Formula & Symmetry & Case & Theory & Remark & Result \\
\hline
ordered Mg$_{0.25}$Zn$_{0.75}$S$_{0.625}$Se$_{0.375}$ & No. 156 & - & PET-OMat-S (machine-learned potential) & - & volume 22.2 Å³/atom \\
Zr$_{8}$NiPtGa$_{2}$ & No. 89 & - & HSE & - & formation energy -0.53 eV/atom \\
TaCr$_{2}$AlC$_{2}$ & No. 194 & - & PET-OMat-S (machine-learned potential) & without LO-TO splitting & highest zone-center phonon 624 cm-1 \\
KNa2AsO4 & I-42m & - & MACE-MPA-0 (machine-learned potential) & - & volume 15.9 Å³/atom \\
Al2PSb & Ama2 & - & r²SCAN & - & energy relative to the I-42d order 28.46 meV/atom \\
CdI2-type HfS$_{2}$ & - & - & rev-vdW-DF2 & - & energy relative to the Fd-3m structure -10.26 meV/atom \\
C$_{9}$H$_{5}$N & No. 2 & pressurized to 2 GPa & PET-OMat-S+D3(BJ) (machine-learned potential) & - & lowest optical phonon at the zone centre (negative if imaginary) 52.47 cm⁻¹ \\
Ag$_{2}$HgGeSSe$_{3}$ & No. 8 & - & PET-OMAD-S+D3(BJ) (machine-learned potential) & - & bulk modulus 46 GPa \\
Sr2AuAl & Amm2 & - & r²SCAN & - & lattice constant a 4.579 Å; lattice constant b 4.992 Å; lattice constant c 11.11 Å; density 5.219 g/cm³; mean distance to the nearest neighbour 2.921 Å \\
ordered KFeAl$_{0.5}$Ga$_{0.5}$H$_{6}$ & No. 5 & (001) biaxial strain, ε = +3% & optB86b-vdW & - & computed band gap 1.18 eV \\
Mn6NiBi2 & P-62m & -2% biaxial strain in the (10-10) plane & rev-vdW-DF2 & doubtful & spin polarisation near the Fermi level 26.12 % \\
CS$_{2}$ & No. 62 & pressurized to 1 GPa & rVV10 & - & volume 22.9 Å³/atom \\
FeCo$_{2}$Ni & No. 119 & - & HSE & - & density of states within about 0.2 eV of the Fermi level 0.308 states/eV per atom; spin polarisation near the Fermi level -38.52 %; largest spin moment on one atom 3.241 μB \\
Pb8S5SeTe2 & P2/m & +4.5% uniaxial strain along [001] & PET-MAD-S 1.6 (machine-learned potential) & - & volume 29.5 Å³/atom \\
TaMoCo$_{3}$Cu & No. 160 & - & LDA & doubtful & formation energy -0.06 eV/atom \\
CaMg$_{2}$Au$_{2}$ & No. 139 & - & vdW-DF3-opt2 & - & volume 22.1 Å³/atom \\